According to DFT-PBE, LiMgAg2 (No. 123) (remark: doubtful: the cell and its end members may not have kept one structure) has a mixing enthalpy with respect to Pm-3m MgAg and Pm-3m LiAg of 3.502 meV per atom.
At the DFT-PBEsol level, LiMg2Ag3 (No. 164) (remark: doubtful: it includes the strain energy of another functional's geometry) shows a mixing enthalpy with respect to Pm-3m MgAg and Pm-3m LiAg of -2.009 meV per atom.
At the DFT-PBEsol level, Li3MgAg4 (No. 229) (remark: doubtful: it includes the strain energy of another functional's geometry) shows a mixing enthalpy with respect to Pm-3m MgAg and Pm-3m LiAg of 7.367 meV per atom.